When MoCo2B4 (Immm) is calculated with r2SCAN meta-GGA (remark: not checked against measurements), the electron-phonon mass enhancement parameter λ is 0.181, the transport electron-phonon coupling constant λtr along a is 0.172, the transport electron-phonon coupling constant λtr along b is 0.213, the transport electron-phonon coupling constant λtr along c is 0.180 and the Allen-Dynes logarithmic average phonon frequency is 35.1 meV.